When adsorbed SiF$_2$ on bare Mo(110) (molecular adsorption, coverage 0.89 nm⁻²) is calculated with r2SCAN+rVV10 (remark: this method missed its lab check), the energy of adsorption, negative when adsorption is favorable is -2.89 eV.

We ran r²SCAN on an O atom (bonded to 1 In, 1 Ga and 1 Zn; 3.97 Å from the defect) at an O vacancy (charge 0; the missing O was bonded to 3 In and 1 Ga; nearest metals In at 2.2 Å, Ga at 2.2 Å, In at 2.4 Å, In at 2.8 Å and In at 3.0 Å) in amorphous InGaZnO4 of low density (5.53 g/cm³) (remark: not checked against measurements; a learned potential made the glass; with the core hole its sign may differ) and found that its initial-state chemical shift of the O 1s binding energy from its mean in the defect-free film is 0.26 eV and its defect-induced initial-state shift in the O 1s binding energy of the same atom is 0.64 eV.

We ran r2SCAN+rVV10//rev-vdW-DF2 on Al(CH$_3$)$_3$I* dissociation to Al(CH$_3$)$_3$* + I* on the (110) face of the γ phase of TiAl, Al-terminated (remark: the same calculation in rev-vdW-DF2 missed its lab check; only an estimate, as no saddle converged; the slab's lower magnetic state isn't used) and found that its forward barrier E$_a$,fwd, referenced to the adsorbed reactant is 0.34 eV.

We ran HSE on Mg migration by the interstitial mechanism in monoclinic HfO2 in P21/c (path: the lowest for long-range travel within one plane, charge +2) (remark: a rival form or path lies close; not checked against measurements) and found that its activation volume for migration (positive when the barrier increases with pressure) is 11.7 Å³, its biaxial strain sensitivity of the activation energy for migration, (001) plane, tension positive is -119 meV/% and its dE_m/dε (uniaxial stress ∥ [100], tensile ε > 0) is -62 meV/%.

We ran transition-state theory on rev-vdW-DF2//r2SCAN+rVV10 on the reaction [C2H3O2]* + Mo(cht)(CO)3 → [C2H3O2]Mo(cht)(CO)2* + CO (Mo(cht)(CO)3 = tricarbonyl(cycloheptatriene)molybdenum) at a full inhibitor layer of acetic acid (bound by AcOH → C2H3O2* + ½ H2; 7.4 per nm²), less one molecule per cell, on clean (110) surface of tungsten (lateral cell area 1.48 nm², under 10 Pa of gas) (remark: not checked against measurements; a lower path may exist; from a constrained structure, not a true saddle; with estimated vibrations) and found that its log10 of the surface reaction rate constant relative to the adsorbed state, k in s⁻¹, T = 250 °C is -11.5.

When a single Cu adatom on Ni_1ML/Cu(100) (pseudomorphic) is calculated with transition-state theory on PBEsol (remark: not checked against measurements; the added element's arrangement is assumed), the adatom hop rate per path along the easy diffusion direction at 25 °C is 4.0 s⁻¹, the adatom hop rate per path along the easy diffusion direction at 100 °C is 1000 s⁻¹, the adatom hop rate per path along the easy diffusion direction at 250 °C is 580000 s⁻¹ and the adatom hop rate per path along the easy diffusion direction at 400 °C is 1.9e+07 s⁻¹.

We ran r2SCAN+rVV10 on polar orthorhombic (Pca21) HfO2 with Y on 12.5% of the cation sites and compensating vacancies on 3.12% of the O sites ((111) film at 0% biaxial strain, one quasi-random Hf28Y4O62 cell, single domain, axis 1 the long one and 3 along the polarization as counted from fluorite) (remark: not checked against measurements) and found that its d$_{33}$,eff of a clamped film along the film normal is -0.38 pm/V.

When a free-standing rutile (P42/mnm) TiO$_2$(110) slab with 4 cation layers (2 by 1 cell, each surface having taken up 1 H$_2$O for every 38 Å²) is calculated with one-shot HSE06 on r2SCAN+rVV10 orbitals and geometries (remark: not checked against measurements; sensitive to the arrangement of H; the k-mesh can miss a band edge), the ionisation energy (mean of both faces) is 7.28 eV.